With r²SCAN+rVV10, we obtain for Os(0001) on Sc2O3(110) (bixbyite structure) a film–substrate separation of 1.83 angstrom.
With r²SCAN+rVV10, we obtain for Sr2Ru3O10(10-1) on YbIn(110) an interface separation energy of 5.01 J/m^2, a shortest film–substrate distance of 2.10 angstrom and a V_CPD of 2.31 eV.
With r²SCAN with HSE06's opening, we obtain for a-SiO2/largely crystalline HfO2 with a layer of (Nb,Tm)O_x, Nb:Tm = 50:50 (remark: a learned potential made the glass; 4f levels left out) a calculated slab bandgap of 4.283 eV.
Calculations on the Pt(111)/Li2SiO3(100) interface with r²SCAN+rVV10 (remark: this method failed a lab check: a work of adhesion's change between two substrates) yield a work of interfacial separation per unit area of 0.59 J/m^2, a work of adhesion W_ad (at most 2γ_metal) of 0.59 J/m^2 and a Young contact angle θ_Y of 136 deg.
With r²SCAN+rVV10, we obtain for CuZn(110) on LaPO4(001) (monazite structure) a film–substrate separation of 2.03 angstrom.
Calculations on trigonal SiO2(10-10) on Pt(111) with r²SCAN+rVV10 (remark: this method missed its lab check) yield an optical dielectric constant of the film along the surface normal of 2.43.
With r²SCAN+rVV10, we obtain for AgInS2(103) on XeF2(110) an interface separation energy of 0.35 J/m^2, a shortest film–substrate distance of 2.16 angstrom and an interface dipole (ID) of 1.31 eV.
With r²SCAN+rVV10, we obtain for Cu3Sn(100) on FeSe2(010) a shortest film–substrate distance of 2.32 angstrom and an interface dipole (ID) of -0.24 eV.